[rev-vdW-DF2] AlHF(ads) → AlF(ads) + H(ads) on RuAl(110) with mixed Al/Ru termination: transition-state Al–H bond length for the bond being broken = 2.45 angstrom, abs(ν_imag) at the TS, rigid slab = 361 cm⁻¹, net charge on the adsorbate at the saddle point (Bader partitioning) = 0.76 e, ZPE correction to the forward barrier = -0.04 eV
[rev-vdW-DF2] reaction AlH3(N(CH3)3)* → AlH2(N(CH3)3)* + H* on Al/Co-terminated CoAl(110) precovered with 14.3 Al per nm², 0.91 nm² cell (remark: the barrier may be too high, as the path starts above the reactants' lowest state): transition-state Al–H bond length for the bond being broken = 2.09 angstrom, abs(ν_imag) at the TS, rigid slab = 198 cm⁻¹, ZPE correction to the forward barrier = -0.06 eV
[rev-vdW-DF2] dissociation of adsorbed AlH(CH₃)₂ into Al(CH₃)₂* and H* on Al-terminated Al₃Ta(110) bearing 8.6 CH₃ per nm², 1.4 nm² cell (remark: the layer has a lower arrangement that the search missed; the layer rearranges into a higher form than its reference, and a lower one may exist): transition-state Al–H bond length for the bond being broken = 2.26 angstrom, abs(ν_imag) at the TS, rigid slab = 65 cm⁻¹, ZPE correction to the forward barrier = 0.01 eV
[rev-vdW-DF2] reaction of adsorbed AlH₃F with adsorbed ZrF₃ to adsorbed ZrHF₃ and adsorbed AlH₂F on Al-terminated D0₂₃-ZrAl₃(110): transition-state Al–H bond length for the bond being broken = 2.02 angstrom, d_TS(H-Zr), forming bond = 2.72 angstrom, abs(ν_imag) at the TS, rigid slab = 253 cm⁻¹, net charge on the adsorbate at the saddle point (Bader partitioning) = -1.99 e, ZPE correction to the forward barrier = -0.07 eV